DFT results

| Compound | Symmetry | Functional | Remark | Result |
|---|---|---|---|---|
| TiNi2Si6 | Immm | r2SCAN | - | cell volume per atom 14.0 A^3/atom |
| C₄H₆O₂Te₂ | P1̄ | r2SCAN+D3(BJ) | doubtful | electron effective mass m* 2.06 m₀ |